crystal & space group & case & functional & remark & calculated VBM–CBM gap [eV] & experiment \\
\hline
InGa$_2$BAs$_4$ & Cm & - & GGA-PBEsol & - & 0.00 & - \\
AlB3Sb4 & R3m & - & LDA & - & 0.00 & - \\
GaAl$_4$P$_5$ & I$\bar{4}$ & (001) biaxial strain, ε = +0.8% & DD-RSH-CAM & - & 2.29 & - \\
GaAl$_3$P$_3$Sb & Amm2 & - & LDA+SOC & doubtful: the gap is so narrow that the bands may be crossed or inverted & 0.02 & - \\
GaAl3P2Sb2 & P-4m2 & +2% uniaxial strain along [001], other dimensions held & DSH & - & 1.58 & - \\
TaNb$_3$Sn$_2$ & Amm2 & - & r²SCAN & - & 0.00 & - \\
SrCu$_2$Te$_2$ & I4/mmm & uniaxial [100] strain of -2.4% & HSE12s+SOC & - & 1.03 & - \\
BaAu$_2$SnO$_2$Se$_2$ & C2 & - & r²SCAN & - & 1.81 & - \\
Ge3Si & P-4m2 & at 6 GPa & HSE & - & 0.98 & - \\
InGaB$_2$N$_4$ & Amm2 & uniaxial strain ∥ [010]: +3.6%, transverse dimensions constant & HSE & - & 2.96 & - \\
Mg$_4$ZnO$_5$ & I4/m & - & DD-RSH-CAM & - & 7.06 & - \\
chalcopyrite CuGaTe$_2$ & I$\bar{4}$2d & uniaxial [001] strain of -0.75% & MVS & - & 1.59 & unstrained CuGaTe2 (chalcopyrite, I-42d): band gap 1.23 eV \\